Computed values

[rev-vdW-DF2] Si-terminated CoSi2(111) with one Si atom in the surface plane replaced by B: height of B above the clean surface's top atoms = -0.66 Å, displacement of B from the lattice site = 0.66 Å, distance from B to the nearest Co = 2.10 Å, distance from B to the nearest Si = 2.31 Å, Bader charge of B = -0.32 e, largest displacement of a host atom = 0.10 Å